{"compound": "A15 Ta₃Sn", "system": "-2% biaxial strain in the (110) plane", "method": "CHGNet 0.3.0 (machine-learned potential)", "energy relative to the unstrained cell [meV/atom]": 7.828, "mean in-plane stress, positive in tension [GPa]": -3.574}
{"compound": "TiAgCuAl", "space_group": "F4̄3m, No. 216", "method": "SCAN", "volume [Å³ per atom]": 14.7}
{"compound": "C9H7N3OSe", "space_group": "P-1", "method": "rVV10", "remark": "doubtful", "hole mass (harmonic mean over directions) [m_e]": 3.932}
{"compound": "Nb₂Co₂In", "space_group": "P4/mbm, No. 127", "method": "GAM", "lowest optical phonon at the zone centre (negative if imaginary) [cm⁻¹]": 111.6}
{"compound": "CuGa₂SbS₂", "space_group": "I4̄m2, No. 119", "method": "PET-MAD-S 1.6 (machine-learned potential)", "elastic constant C44 [GPa]": 44.96, "Poisson's ratio (Hill average)": 0.287, "longitudinal speed of sound in a polycrystal [km/s]": 4.694, "transverse speed of sound in a polycrystal [km/s]": 2.567, "elastic Debye temperature [K]": 304.4}
{"compound": "Ga5AlN3As3", "space_group": "P3m1", "method": "r2SCAN", "volume [Å³ per atom]": 16.5}
{"compound": "Cu₂CoCl₄", "space_group": "I4̄2m, No. 121", "method": "MACE-MPA-0 (machine-learned potential)", "lowest optical phonon at the zone centre (negative if imaginary) [cm⁻¹]": 47.37}
{"compound": "Mn₃Fe₃Co₂Ni₂", "space_group": "P4mm, No. 99", "system": "-2.25% biaxial strain in the (001) plane", "method": "SevenNet-l3i5 (machine-learned potential)", "energy relative to the unstrained cell [meV/atom]": 8.421, "mean in-plane stress, positive in tension [GPa]": -6.886}
{"compound": "Ag₃Hg₂F₇", "space_group": "I4/mmm, No. 139", "system": "at 16 GPa", "method": "HSE06", "calculated band gap [eV]": 1.33}
{"compound": "MoZn₆", "space_group": "Fm3̄m, No. 225", "method": "PBEsol", "Poisson's ratio (Hill average)": 0.305, "longitudinal speed of sound in a polycrystal [km/s]": 4.891, "transverse speed of sound in a polycrystal [km/s]": 2.591, "elastic Debye temperature [K]": 345.1}
{"compound": "MoAu₅", "space_group": "P2/m, No. 10", "method": "SevenNet-l3i5 (machine-learned potential)", "shear modulus (Hill average) [GPa]": 15.63, "Young's modulus (Hill average) [GPa]": 45.20, "Poisson's ratio (Hill average)": 0.446, "longitudinal speed of sound in a polycrystal [km/s]": 3.106, "transverse speed of sound in a polycrystal [km/s]": 0.970, "elastic Debye temperature [K]": 125.5}
{"compound": "SnGeSSe", "space_group": "P2₁/m, No. 11", "system": "-2% biaxial strain in the (001) plane", "method": "B3LYP", "calculated band gap [eV]": 1.50}
{"compound": "Pt₇Co", "space_group": "Fm3̄m, No. 225", "system": "on the lattice of Ru7Co", "method": "mBEEF", "density of states within about 0.2 eV of the Fermi level [states/eV per atom]": 1.004, "spin polarisation near the Fermi level [%]": -11.64, "largest spin moment on one atom [μB]": 2.238}
{"compound": "Zn₄AlGaO₇", "space_group": "P6₃/mmc, No. 194", "method": "PBEsol", "volume [Å³ per atom]": 11.0}
{"compound": "SrZrSbPO₈", "space_group": "Cm, No. 8", "method": "HSE06", "calculated band gap [eV]": 4.84}
{"compound": "BeMnS₂", "space_group": "I4̄2d, No. 122", "system": "at 4.5 GPa", "method": "r2SCAN", "net moment [μB per atom]": 0.00}
{"compound": "SnPtS₄", "space_group": "P4̄m2, No. 115", "method": "PBE0", "remark": "doubtful: it includes the strain energy of another functional's geometry", "energy relative to the Imma order [meV/atom]": -12.38}
{"compound": "Co₂FeNi₆", "space_group": "C2/m, No. 12", "method": "HSE06", "density of states within about 0.2 eV of the Fermi level [states/eV per atom]": 0.332, "spin polarisation near the Fermi level [%]": -32.51, "largest spin moment on one atom [μB]": 3.420}
{"compound": "CaLiGa₃", "space_group": "I4̄m2, No. 119", "method": "PET-MAD-S 1.6 (machine-learned potential)", "elastic constant C44 [GPa]": 40.19, "Poisson's ratio (Hill average)": 0.213, "longitudinal speed of sound in a polycrystal [km/s]": 4.689, "transverse speed of sound in a polycrystal [km/s]": 2.830, "elastic Debye temperature [K]": 346.9}
{"compound": "La₃Sb₂Te", "space_group": "P3̄m1, No. 164", "method": "MACE-MPA-0 (machine-learned potential)", "energy of formation [eV per atom]": -1.44}
{"compound": "Ag₅Al₄", "space_group": "I4/mmm, No. 139", "method": "r2SCAN", "volume [Å³ per atom]": 16.4}
{"compound": "In₃AlSbP₂As", "space_group": "Ima2, No. 46", "system": "+1% biaxial strain in the (001) plane", "method": "HSE06", "calculated smallest direct gap [eV]": 0.723, "energy relative to the unstrained cell [meV/atom]": 1.528, "mean in-plane stress, positive in tension [GPa]": 0.894}
{"compound": "Lu2NiIrAl4", "space_group": "Amm2", "system": "-1.5% biaxial strain in the (010) plane", "method": "r2SCAN", "lattice constant a [Å]": 6.833, "lattice constant b [Å]": 4.125, "lattice constant c [Å]": 9.774, "density [g/cm³]": 8.544, "mean distance to the nearest neighbour [Å]": 2.538, "shortest distance from Ni to its first shell of neighbours [Å]": 2.434}
{"compound": "C₁₈H₄F₄N₄O₄", "space_group": "P1̄, No. 2", "method": "r2SCAN+D4", "static permittivity": 3.7}
{"compound": "ZrTi2PdNi3P4", "space_group": "Pm", "system": "+3% biaxial strain in the (001) plane, other dimensions held", "method": "r2SCAN", "mean distance to the nearest neighbour [Å]": 2.374, "shortest distance from Zr to its first shell of neighbours [Å]": 2.658, "longest distance from Zr to its first shell of neighbours [Å]": 2.973}
{"compound": "Sr4TaNbO9", "space_group": "P3c1", "method": "r2SCAN", "volume [Å³ per atom]": 15.3}
{"compound": "Sn₂GeN", "space_group": "P6₃/mmc, No. 194", "method": "r2SCAN", "density of states within about 0.2 eV of the Fermi level [states/eV per atom]": 0.356}
{"compound": "fluorite-type NpH₂", "system": "+1.6% biaxial strain in the (001) plane", "method": "TASK", "remark": "not the ground state", "net moment [μB per atom]": 1.48}
{"compound": "In₅GaP₂As₄", "space_group": "P4mm, No. 99", "method": "WC", "remark": "doubtful: it includes the strain energy of another functional's geometry", "energy of formation [eV per atom]": -0.04}
{"compound": "FePd2Al3", "space_group": "P4/mmm", "method": "MACE-MPA-0 (machine-learned potential)", "shear modulus (Hill average) [GPa]": 71.58, "Young's modulus (Hill average) [GPa]": 188.1, "elastic constant C11 [GPa]": 236.3, "elastic constant C12 [GPa]": 125.0, "elastic constant C13 [GPa]": 142.9, "elastic constant C33 [GPa]": 218.7}
{"compound": "Ca₄H₆BrCl", "space_group": "C2/m, No. 12", "system": "+3% uniaxial strain along [010]", "method": "MS0", "remark": "doubtful", "mean electron mass [electron masses]": 0.68}
{"compound": "Pb₃S₂Te", "space_group": "P3̄m1, No. 164", "system": "P-3m1 order with 17% unlike pairs", "method": "B1WC", "calculated band gap [eV]": 0.93}